Calculated properties

With r2SCAN, we obtain for an Au1 Ni4 Sc1(210) slab in F-43m a surface formation energy of 2.1 J/m^2.
With r²SCAN+rVV10, we obtain for a Bi1 Ca1 Li1(102) slab in Pnma a surface formation energy of 0.8 J/m^2.
With r2SCAN, we obtain for the (101) surface of chalcopyrite AgInS2 in I-42d a surface formation energy of 0.4 J/m^2.
With r2SCAN, we obtain for a Ba1 F4 Fe1(010) slab in Cmc2_1 a surface formation energy of 0.4 J/m^2.
With r²SCAN+U+rVV10, we obtain for a beta-copper tetraborate(010) slab a surface formation energy of 0.9 J/m^2.
Calculations on a Heusler Au2ZrIn(211) slab in Fm-3m with r2SCAN yield a surface formation energy of 1.2 J/m^2.
Calculations on a C1 Ge2 Mo2 Th1(111) slab in P4/mbm with r²SCAN+rVV10 yield a surface formation energy of 2.0 J/m^2.
Calculations on a N1 Ni1 Zr3(011) slab in Cmcm (without spin polarization) with r2SCAN yield a surface formation energy of 2.0 J/m^2.
Calculations on the (310) surface of Sc5Ga3 in I4/mcm with r²SCAN+rVV10 yield a surface formation energy of 1.6 J/m^2.
Calculations on a Ga7 Te10(11-20) slab in R32 with r²SCAN+rVV10 yield a surface formation energy of 0.3 J/m^2.
With r²SCAN+rVV10, we obtain for the (100) surface of Tl2Mg3Cl8 in C2/m a surface formation energy of 0.2 J/m^2.
With r2SCAN, we obtain for a Cd1 Mg1 S1 Se1(110) slab in Pna2_1 a surface formation energy of 0.5 J/m^2.
Calculations on a Ba3 Sn2(101) slab in P4_32_12 with r2SCAN yield a surface formation energy of 0.6 J/m^2.
With r2SCAN, we obtain for a Ca3 Ga4 O9(221) slab in Cmm2 a surface formation energy of 1.3 J/m^2.
Calculations on the (102) surface of AgCuSe2 in P42/ncm with r2SCAN yield a surface formation energy of 0.2 J/m^2.
Calculations on an In1 Mg1 Pt1(112) slab in Pnma with r2SCAN yield a surface formation energy of 1.0 J/m^2.